First-principles data

crystal & symmetry & case & theory & remark & result \\
\hline
isolated system of one neutral calcium atom and one neutral titanium atom & - & lowest electronic state found, relative to the separated-atom limit & scalar-relativistic r2SCAN & not checked against measurements & interaction energy (0.2 Å apart) 8466.3 eV; interaction energy (0.25 Å apart) 5364.5 eV; interaction energy (0.3 Å apart) 3524.1 eV; interaction energy (0.35 Å apart) 2404.1 eV; interaction energy (0.4 Å apart) 1683.9 eV; interaction energy (0.45 Å apart) 1214.3 eV \\
Ta in place of one Ti atom 1.3 Å below the Al-terminated Al3Ti(110) surface & - & - & r2SCAN+rVV10 on rescaled rev-vdW-DF2 geometries & the same calculation in rev-vdW-DF2 missed its lab check on pure metals & substitution energy (Ta taken from solid Ta, Ti returned to solid Ti) 0.16 eV; segregation energy (from the like site 4.0 Å deep, negative if this site is favored) -0.05 eV \\
cubic GaSb & - & nickel-on-gallium substitution & r2SCAN+rVV10 & this charge state isn't settled & distance from the Ni atom to its nearest neighbour, Sb (charge 0) 2.45 Å; displacement of the Ni atom from the lattice site (charge 0) 0.05 Å; distance from the Ni atom to its nearest neighbour, Sb (charge -2) 2.43 Å; displacement of the Ni atom from the lattice site (charge -2) 0.01 Å \\
hydroxylated monoclinic HfO2(-111), with 2.3 terminal OH and 2.3 bridging OH per nm² & - & N atom (in C8H21HfN2O; bonded to 2 C and Hf) of the adsorbed product of the step O-Hf(NEt2)3* + H2O → O-Hf(NEt2)2(OH)* + HNEt2 (earlier: Hf(NEt2)4 binds at O-H and loses NEt2 as HNEt2), coverage 0.76 per nm² & r2SCAN ΔSCF on r2SCAN+rVV10 geometries & its lab check passed, but had no case like this; the product may have lower forms & core-level N 1s binding energy (from the vacuum level of the adsorbate-free surface, calibrated to one measured line) 402.57 eV \\
ZnF2(s) & P42/mnm & etch reaction ZnF2(s) + 2 CH3OH(g) → Zn(OCH3)2(g) + 2 HF(g) & rev-vdW-DF2//r2SCAN+rVV10 & only r2SCAN+rVV10 has a lab check's verdict & overall reaction energy per atom removed 2.88 eV \\
Cu2O(100) with 5.6 bridging OH per 100 Å² (model for the native oxide on copper) & - & reaction O-H* + MoCl5 → O-MoCl4* + HCl at a full inhibitor layer of aniline (bound by aniline + OH* → C6H6N* + H2O; 4.2 per nm²), A = 1.43 nm², P = 10 Pa & transition-state theory on r2SCAN+rVV10 & not checked against measurements; the adsorbed precursor is ionized, so this holds only at about one per cell; with estimated vibrations & log10 of the prefactor of the reaction from the adsorbed state in s⁻¹ (400 °C) 12.8; log10 of the rate constant of the reaction from the adsorbed state in s⁻¹ (400 °C) -3.1 \\
the reaction CH3CH* + O* → CH3C* + OH* on Ru(10-11) & - & - & rev-vdW-DF2 & this method missed its lab check & activation barrier from the separately adsorbed reactants 0.99 eV \\
one Mo atom on free-standing graphene with a single C vacancy, at 4% biaxial tension & - & - & r2SCAN+rVV10 & this method missed its lab check & binding energy (at its deepest site, against the free atom, positive if bound) 7.88 eV; energy relative to the free atom (at the transition state for passing through) -5.24 eV; energy relative to bulk Mo (at its deepest site) -1.89 eV; energy relative to bulk Mo (at the transition state for passing through) 0.75 eV; energy relative to an adatom on the pristine sheet (at its deepest site) -7.41 eV; energy relative to an adatom on the pristine sheet (at the transition state for passing through) -4.78 eV \\
α-quartz SiO2 & P3_221, no. 154 & complex formed by an aluminum-on-silicon substitution and a carbon-on-silicon substitution, charge +1, spin 1, about C1 symmetry, nucleus: O with 1 Si at 1.68 Å and 1 Al at 1.81 Å, 4.07 Å from the atom with the most spin & PBEsol on HSE06 geometries & - & isotropic ¹⁷O hyperfine coupling a -8.04 MHz; axial ¹⁷O hyperfine coupling b (A∥ = a + 2b) -33.0 MHz; quadrupole coupling eQVzz/h of ¹⁷O -5.54 MHz; net spin on the atom (in its Voronoi cell) 0.440 electrons \\
Hf(OtBu)4 adsorbed on W(110), with half a layer of O in threefold hollows (2×1) & - & coverage 0.59 per nm², reacted: split into HfC12H27O3 (on O) and C4H9O (on W), 1 Hf-O bond opened & rev-vdW-DF2 & not checked against measurements; other products may be lower & reactive adsorption energy from the gas (negative if exothermic) -1.60 eV \\
reaction TiF4* + SiH3* → TiF3* + SiH3F* on the Si-terminated C54-TiSi2(111) surface & - & - & r2SCAN+rVV10//rev-vdW-DF2 & the same calculation in rev-vdW-DF2 missed its lab check; only an estimate, as no saddle converged & activation barrier from the separately adsorbed reactants 0.45 eV \\
a-Ta2O5 slab with 4.7 surface OH per nm² & - & tetrakis(tert-butoxo)hafnium adsorbed, A = 1.27 nm², P = 10 Pa & transition-state theory on r2SCAN+rVV10 & not checked against measurements; crowded by its periodic images; one patch of a glass that a learned potential made; the slab has a lower form & log10 of the equilibrium fractional coverage by the intact molecule, ignoring reactions (250 °C) 0.0 \\
HfSi2 & Cmcm, no. 63 & native silicon interstitial & RPBE + transition-state theory with r2SCAN vibrations & the same calculation in r2SCAN missed its lab check on diffusion in compounds & log10 of the defect's own diffusion coefficient in cm²/s at 300 °C (along b) -11.3 \\
β-SiC & - & carbon–silicon divacancy, 3C polytype, charge +1, spin 3/2, about C3v symmetry, nucleus: C with 4 Si at 1.88 to 1.89 Å, 2.92 Å from the atom with the most spin, mean of 6 alike & r2SCAN on HSE06 geometries & a state with opposed spins is lower; not HSE06's ground state & net spin on the atom (in its Voronoi cell) 0.044 electrons \\
VCl5 & P-1 & - & optB88-vdW//rev-vdW-DF2 & not checked against measurements; has imaginary modes & harmonic enthalpy of formation at 298 K (from solid V and Cl2 gas at 1 bar) -1.232 eV/atom \\
Cl-terminated Si(100)-(2×1) (one Cl per dimer atom) & - & Sn atom (in C4H12N2Sn; bonded to 2 N, and to 2 Cl of the surface) of reacted Sn(NMe2)4 (split into C4H12Cl2N2Sn (with Cl2 from the slab, with no bond to the surface) and 2 × C2H6N (on Si)), surface concentration Γ = 0.85 nm⁻² & r2SCAN ΔSCF on r2SCAN+rVV10 geometries & not checked against measurements; other products may be lower; less sure, as electrons probably drifted into a level that the hole pulls down & core-level Sn 3d5/2 binding-energy shift (relative to Sn bonded to 4 N in gaseous Sn(NMe2)4) 0.72 eV; final-state (screening) part of the Sn 3d5/2 shift (relative to Sn bonded to 4 N in gaseous Sn(NMe2)4) -1.38 eV \\